{"compound": "Tl2Ga2Se3Te", "space_group": "R3m", "method": "HSE06+D3(BJ)", "calculated minimum direct band gap [eV]": 0.478}
{"compound": "W7Ir", "space_group": "C2/m", "method": "PBEsol", "formation enthalpy [eV atom⁻¹]": 0.1}